Calculated properties

When an O atom (bonded to 3 Ga at 1.87 to 2.11 Å) in amorphous Ga-Zn oxide (Ga:Zn = 5:1) (defect-free, quenched sample 5) is calculated with r2SCAN with semicore states (remark: such values missed their lab check; a learned potential made the glass), the ¹⁷O NMR quadrupolar coupling parameter C_Q is 3.36 MHz.
We ran r2SCAN on HSE06 geometries on a nearest-neighbor Ga(Zr)–Si(Zr) pair in monoclinic ZrO2 (P21/c, monoclinic) (charge 0, spin 1/2, about C1 symmetry, nucleus: Zr with 7 O at 2.04 to 2.36 Å, 2.16 Å from the atom with the most spin) (remark: a lower, rearranged state exists; the isotropic part is numerically unsure by about 3 MHz; the isotropic part lacks core polarization; in a test radical the isotropic part was over 25% off the all-electron value) and found that its isotropic ⁹¹Zr HFCC is 8.13 MHz.
We ran optB88-vdW//rev-vdW-DF2 on the reaction Mo((CH3)3CN)2* → Mo((CH3)3CN)* + (CH3)3CN* on Mo/Si-terminated tetragonal MoSi2(110) (remark: this method puts whole depositions too far uphill) and found that its reaction energy E_rxn, non-interacting separate adsorbates is 0.52 eV.
When near-interfacial V_O defect with one S atom added, a-HfO2 on a-In2O3 (2.4 Å into the amorphous In2O3 from interface 1) is calculated with HISS (remark: one site in one model; a lower structure may be missing; includes a wider rearrangement of the stack; not checked against measurements), the binding energy Eb referenced to an isolated S atom, positive for a bound state, with the defect charge unchanged at +2 is 1.56 eV.
We ran LC-ωPBE-D3(BJ)/SMD//B3LYP-D4 on Si-O bond cleavage in Si(OH)2-O of ring Si(OH)2O(SiH2O)3 by H2PO4⁻ in water (SiO2 cluster model) (3 further explicit waters, etchant at 1 mol/L, associative path) (remark: this method missed its lab check; the change with temperature is unreliable) and found that its decadic logarithm of the Eyring–Polanyi rate per bond in s⁻¹ at 80 °C with etchant at 1 mol dm⁻³ is 1.8 and its decadic logarithm of the Eyring–Polanyi rate per bond in s⁻¹ at 160 °C with etchant at 1 mol dm⁻³ is 1.8.
We ran transition-state theory on HSE06-D3(BJ)//r2SCAN+rVV10 with a CCSD(T) cluster correction on the reaction O-SiI3* + H2O → O-SiI2(OH)* + HI (co-reactant's ligand exchange; following O-H* + SiI4 → O-SiI3* + HI; the grafted Si is bonded to one O of the surface) on SiO2(101) (α-cristobalite, 4.9 single silanols/nm²) (1.63 nm² cell) (remark: r2SCAN+rVV10 missed its lab check on barriers) and found that its log10(k/s⁻¹) from the adsorbed state at 300 °C is 2.9 and its log10(k/s⁻¹) from the adsorbed state at 400 °C is 4.2.
When a Cl atom (in AlCl2; bonded to Al, and to Ga of the surface) of reacted AlCl3 (split into AlCl2 (on Ga and N) and Cl (on Ga)) on pristine GaN(10-10) (coverage 1.01 per nm²) is calculated with r2SCAN ΔSCF on r2SCAN+rVV10 geometries (remark: not checked against measurements; other products may be lower), the Cl 2p3/2 binding energy minus that of Cl bonded to Al in gaseous AlCl3 is -1.82 eV, the ΔBE_initial(Cl 2p3/2) vs. Cl bonded to Al in AlCl3(g) is 0.12 eV and the final-state component ΔE_final of the Cl 2p3/2 shift from Cl bonded to Al in AlCl3 gas is -1.94 eV.
When a nearest-neighbor C(N)–Ti(Al) pair in AlN (charge -1, spin 1/2, about Cs symmetry, nucleus: Al with 4 N at 1.85 to 1.91 Å, 3.14 Å from the atom with the most spin, mean of 2 alike) is calculated with r2SCAN on HSE06 geometries (remark: the isotropic part lacks core polarization), the a_iso(²⁷Al) is 11.1 MHz and the axial part b of the aluminum-27 hyperfine interaction (A∥ = A_iso + 2b) is 1.25 MHz.
When the reaction H2O(g) → OH* + H* (dissociative adsorption; OH goes to the Ga atom and H to the As atom) at two bonded surface atoms (bare Ga and bare As) on clean GaAs(111)A-2×2 (1.66 nm² cell) is calculated with rev-vdW-DF2//r2SCAN+rVV10 (remark: not checked against measurements), the binding energy before reaction (negative if bound) is -0.38 eV and the E_rxn (product vs. separated reactants) is 0.00 eV.
We ran PW6B95-D3(BJ)//ωB97X-D3(BJ) on an intermediate of the gas-phase silylation Ir(cod)Cp + SiH4 → Ir(SiH3)(cod) + CpH (singlet, whose only reacting bonds are the old Ir-C and the new Ir-Si; cod: 1,5-cyclooctadiene) (remark: not checked against measurements) and found that its H − H(separated reactants) at 298 K is 48.8 kJ mol⁻¹.
We ran PBEsol (partly with r2SCAN force constants) + T-matrix and Boltzmann transport on the point defect As(O) in GaInZnO4 (R3m, rhombohedral) (ordered model, (1 Ga + 3 Zn)-coordinated O site, charge -1, no free-carrier scattering, 1e20 defects/cm³) (remark: the same calculation in r2SCAN missed its lab check on dopants that give free carriers; the defect's scattering is probably a little low; the change in the bonds probably reaches beyond the atoms calculated; the real, disordered material conducts heat much less well) and found that its average inverse phonon lifetime due to defects at 0.5 THz is 0.045 ns⁻¹, its average inverse phonon lifetime due to defects at 1 THz is 1.2 ns⁻¹, its average inverse phonon lifetime due to defects at 1.5 THz is 19 ns⁻¹, its average inverse phonon lifetime due to defects at 2 THz is 160 ns⁻¹, its average inverse phonon lifetime due to defects at 3 THz is 81 ns⁻¹ and its average inverse phonon lifetime due to defects at 4 THz is 92 ns⁻¹.
We ran HSE06 ΔSCF on an O atom (bonded to 2 Si at 1.62 Å with an angle of 128°; 2.2 Å from the defect's centre; 5.3 Å into the amorphous SiO2 from the interface) at a Si dangling bond (backed by three O) with added Cl (charge 0; 4.6 Å into the amorphous SiO2 from the interface) in a stack of SiO2 on Si0.75Ge0.25(110) biaxially strained to the Si lattice constant (remark: atoms' shifts narrowly missed their lab check; one small model of the interface) and found that its EB(O 1s, with defect) − EB(O 1s, same atom without defect) is 0.20 eV.
When vacancy-assisted Pt migration in Ni3Si (Pm-3m, cubic) (on Ni's site, paired with a vacancy of Ni) is calculated with r²SCAN (remark: not checked against measurements; an upper bound; activation energies built on it missed their lab check), the activation energy for migration in three dimensions is 1.24 eV and the peak energy of the highest impurity–vacancy exchange step, measured from the most strongly bound impurity–vacancy pair is 1.12 eV.
When the Σ7 (321)[-111] symmetric tilt grain boundary in fcc Cu (pulled along its normal at 0 K with the lateral lattice held, 50-site bicrystal 4.4 Å across at its narrowest with boundaries 12 Å apart, 450 eV cutoff) is calculated with r²SCAN (remark: not checked against measurements; usually a few % past an instability), the ideal tensile strength σ_max (peak normal stress) is 15.6 GPa.
When a slab of W(110) with preadsorbed O (0.50 ML, 2×1 pattern, threefold hollow positions) and 14.2 Cl atoms subsequently adsorbed per nm² (1.13 nm² cell) is calculated with r2SCAN+rVV10 (remark: a rebuilt layer, which a real surface needn't reach), the number of back bonds broken in the simulation cell is 19.
We ran r²SCAN on a nearest-neighbor V(Cd)–V(Te) pair in CdTe (in its lowest form at each charge) (remark: not checked against measurements) and found that its defect relaxation volume for q = 0 is -4.4 Å^3, its formation energy sensitivity to equibiaxial tensile strain in the (001) plane for the defect with charge 0, ∂E_form/∂ε is 7 meV/%, its strain derivative of the defect formation energy for uniaxial stress along [110] (tensile strain positive), charge state 0, minimum over defect orientations is -1 meV/% and its strain derivative of the defect formation energy for uniaxial stress along [110] (tensile strain positive), charge state 0, maximum over defect orientations is 8 meV/%.
We ran LAK on r2SCAN geometries on a Zn atom (bonded to 5 O at 1.90 to 2.45 Å) in amorphous Ga-Zn oxide (Ga:Zn = 1:2) (defect-free, quenched sample 4) (remark: such values missed their lab check; a learned potential made the glass) and found that its C_Q (e²qQ/h) of ⁶⁷Zn is 36.2 MHz.
When the point defect Na(In) in InP (net spin 0 μB at charge 0 and 1 μB at charge -1) is calculated with HSE06 (remark: the spin is unsure; one vibration describes it poorly; such barriers missed their lab check, and real ones can be far lower), the Eb,n (classical, CC diagram, q = 0 before capture) is 0.29 eV.
When a substitutional fluorine impurity (F_O) in amorphous Ga2O3 (at an O site originally bonded to Ga at 1.86 Å, Ga at 1.89 Å, Ga at 1.96 Å) is calculated with HISS (remark: a learned potential made the glass; not checked against measurements; one site in one model), the Fermi level, counted upwards from the conduction band minimum, at which the ion takes two electrons and parts into a neutral O vacancy and a distant ion (charge +1) is -0.35 eV.
We ran RPBE on a single Zn adatom at an A step (with a square microfacet) of Au(111) and found that its E(step foot) − E(terrace) is -0.554 eV.
We ran r²SCAN on a Ga atom (neighbours O at 1.84, 1.94, 2.00 and 2.06 Å; H at 1.57 Å; nearest metal Ga at 2.92 Å; 1.57 Å from the defect) at an O vacancy with one H 2.3 Å away (charge 0; as H on metal; the missing O was bonded to 1 In and 2 Ga; the metals nearest to the vacant site are Ga at 1.7 Å, Ga at 2.0 Å, In at 2.2 Å, Zn at 3.1 Å and Ga at 3.2 Å) in amorphous In-Ga-Zn oxide (In:Ga:Zn = 1:4:1) (remark: not checked against measurements; a learned potential made the glass; this method's Ga and In couplings were 30 to 70% too small in two measured radicals; the isotropic part lacks core polarization; this form is never the stable one in HSE06) and found that its Ga-69 isotropic HFCC is -94.0 MHz, its smallest-magnitude ⁶⁹Ga A-tensor principal value is -77.0 MHz, its intermediate-magnitude principal component of the gallium-69 hyperfine interaction is -102 MHz and its gallium-69 principal hyperfine parameter A of largest magnitude is -105 MHz.
We ran harmonic transition-state theory on rev-vdW-DF2 on the bond-breaking step Ir(CH2CHCH2)3* → Ir(CH2CHCH2)2(CH2CHCH)* + hydrogen adatom on iridium (111) with a preadsorbed NH density of 3.7 nm⁻² (1.61 nm² cell) (remark: this method missed its lab check on clean surfaces' barriers; counts from the reactant's rearranged layer; the top may be too high, as its layer is in a higher form than the reactant's; the search may have missed a lower arrangement of the layer; the barrier may be far too high, as the top wasn't joined to the reactant; the barrier may be too low, as DFT didn't follow the whole path; any barrier to entering the layer is left out; no saddle, as the path falls straight to the products; may be too fast, as any rise to the separated fragments isn't counted) and found that its log10 of the reactive uptake coefficient at 300 °C, excluding site blocking by the layer is -3.7.
When the point defect Zn(i) in alpha-BeO (in the lowest form on its migration path) is calculated with GGA-PBEsol (remark: a rival form or path lies close; not checked against measurements), the algebraically smallest eigenvalue of Pij, the elastic dipole tensor, in the 0 charge state (positive if the crystal expands) is 19.6 eV, the P2 (q = 0), elastic dipole tensor eigenvalue with P1 ≤ P2 ≤ P3 (positive for expansion) is 24.7 eV and the largest principal value of the elastic dipole tensor in charge state 0 (positive for lattice expansion) is 40.5 eV.
When a-In-Zn-O (cation ratio In:Zn = 1:2) (defect-free, quenched sample 5) is calculated with HSE06 ΔSCF on r2SCAN geometries (remark: such values missed their lab check; a learned potential made the glass), the avg. O 1s − In 3d BE separation shift (sample minus In2O3 crystal) is -0.03 eV and the avg. O 1s − Zn 2p BE separation shift (sample minus ZnO crystal) is -0.55 eV.
When an unsupported (11-20) film with a thickness of 0.8 nm, made of Al3Ni2 (P-3m1, trigonal) (4 atomic layers, 300 K, current along [1-100]) is calculated with RPBE on rescaled r2SCAN geometries (remark: not checked against measurements), the width-normalised Sharvin conductance GSh/W is 6.95 G₀/nm, the area-specific ballistic conductance G_bal/A is 0.662 ×10¹⁵ S/m², the ballistic conductance per unit area normalised by its bulk value is 1.13 and the relative conductivity σ/σ_bulk (constant-τ approximation, same τ for both) is 0.767.
When an Hf atom dissolved interstitially in amorphous W2C (relaxed from the largest voids, mean over sites) is calculated with RPBE on r2SCAN geometries (remark: the same calculation in r2SCAN missed its lab check; a learned potential made the glass; the glass settled further at some sites; other atoms move most in some hops; single hops understate the barrier to diffusion), the lowest hopping barrier (single jump) is 3.21 eV.
We ran rev-vdW-DF2 on an ordered monolayer of the phosphonic acid C6H2F5O3P (R-PO(OH)2 → RPO3H* + ½ H2, R = pentafluorophenyl) on clean Ag(111) (3.47 molecules per nm², 2 per cell) (remark: this kind of calculation missed its lab check) and found that its SAM thickness (uncoated surface's top atom to molecules' top atom, H atoms excluded) is 7.7 angstrom.
We ran binary-encounter-Bethe (BEB) theory on G0W0 levels//ωB97X-D3(BJ) on gaseous InEt(hmds) (name: (bis(trimethylsilyl)amido)(ethyl)indium) (remark: not checked against measurements) and found that its total electron impact ionisation cross-section at 8 eV is 0.172 Å², its total electron impact ionisation cross-section at 10 eV is 0.854 Å², its total electron impact ionisation cross-section at 12 eV is 2.37 Å², its total electron impact ionisation cross-section at 15 eV is 6.68 Å², its total electron impact ionisation cross-section at 20 eV is 16.0 Å² and its total electron impact ionisation cross-section at 30 eV is 28.7 Å².
When a nearest-neighbor Al(Si)–V(O) pair in zircon-type HfSiO4 (in its lowest form at each charge) is calculated with DD-r2SCAN (remark: not checked against measurements), the donor level (+1/0) above Ev is 4.62 eV, the pressure dependence of the (+1/0) level above EV, d(ET − EV)/dP is -10 meV/GPa and the d[EC − ε(+1/0)]/dP is 35 meV/GPa.
When a nearest-neighbor C(Ge)–N(Ge) pair in Ge (net spin 1 μB at charge -2 and 0 μB at charge -3) is calculated with HISS (remark: it has rearranged away from the named sites; one charge is never the lowest (negative U); this method missed its lab check), the triple acceptor level (−2/−3) above Ev is 0.83 eV and the triple acceptor level (−2/−3) below Ec is 0.23 eV.
We ran DD-PBE0 on HSE06 geometries on a nearest-neighbor F(O)–La(Zr) pair in ordered Hf0.5Zr0.5O2 (Pc, monoclinic) (polar orthorhombic phase, Hf and Zr in alternate (001) planes, charge +1, spin 1/2, on the O site with 2 Hf and 1 Zr at a mean 2.11 Å, about C1 symmetry, nucleus: Hf with 7 O at 2.02 to 2.27 Å, 4.02 Å from the atom with the most spin) (remark: a lower, rearranged state exists) and found that its integrated spin magnetization in the atom's Voronoi volume is 0.008 electrons.
We ran PBEsol on HSE06 geometries on an O vacancy with added 2 H (charge +4; 2.1 Å into the amorphous In3GaZn2O8 from the interface; nearest its centre are H at 1.5 Å, H at 1.6 Å and O at 1.9 Å) in a stack of amorphous HfO2 film on amorphous In3GaZn2O8 (remark: atoms' shifts narrowly missed their lab check; one small model of the interface; includes a wider rearrangement of the stack; the passivant doesn't stay bonded at the defect) and found that its defect-induced initial-state Ga 2p core-level shift for one atom 3.8 Å from the defect center is 1.14 eV.